Calculated properties

ωB97M-V/SMD//B3LYP-D4 with no outer waters run on aqueous [Zr(C9H6NO)(OH)3(H2O)], distorted octahedral, singlet, ligand bound by 1 phenolic O and 1 ring N; ligand, in any protonation state: 8-hydroxyquinolinate finished: intrinsic atomic orbital charge on Zr = 1.69 e, intrinsic atomic orbital charge on the 8-hydroxyquinolinate ligand = -0.42 e, intrinsic atomic orbital charge on the water ligand = 0.16 e, mean intrinsic atomic orbital charge per hydroxide ligand = -0.47 e, intrinsic atomic orbital charge on the most positive H = 0.435 e